[rev-vdW-DF2] CH2C adsorbed on Al-terminated NiAl(100): shortest interfacial C–Al bond, adsorbate C to surface Al = 1.99 Å, shortest interfacial C–Ni bond, adsorbate C to surface Ni = 2.34 Å, C-C bond length of the adsorbed species = 1.52 Å, carbon–hydrogen bond length in the adsorbate = 1.10 Å
[rev-vdW-DF2] CH2C adsorbed on Al-terminated Al3Ti(110) precovered with 10.7 C per nm², supercell area of 1.4 nm² (remark: the surface itself rearranges; the layer rearranges into a lower form than its reference; the layer has a lower arrangement that the search missed; may include a further rebuilding of the surface): shortest interfacial C–Al bond, adsorbate C to surface Al = 2.00 Å, shortest interfacial C–Ti bond, adsorbate C to surface Ti = 2.10 Å, C-C bond length of the adsorbed species = 1.48 Å, d_max(C-H) within the adsorbate = 1.12 Å